Calculated properties

a collision-limit estimate on ωB97M(2)//PBE0-D3(BJ) with Lindemann falloff gives the gas-phase reaction HfCl4 → HfCl3 + Cl (remark: not checked against measurements) a lg(k_upper / s⁻¹) at 300 °C, 100 Pa of N2 of -28.6.
transition-state theory on r²SCAN+rVV10 predicts that the reaction Si-O + H2S → Si-SH + H-O of one molecule with one Si-O bond in amorphous SiO2 (at one 1.64 Å bond picked for a low transition state, with the attacked Si bonded to 4 O, and the leaving O to 2 Si at an angle of 128° to the bond) (remark: not checked against measurements; a learned potential made the glass; may be several orders of magnitude too high; no tunnelling or back reaction) has a common logarithm of the rate constant in s⁻¹ at T = 25 °C, given a molecule neighboring the bond of -10.3 and a log10 per-bond rate (s⁻¹, equilibrated with 1 bar of gas, 25 °C) of -12.1.